Calculated properties

With r2SCAN meta-GGA, we obtain for Li3La3Sb4 (space group I-43d) a volume of 25.5 Å³ per atom.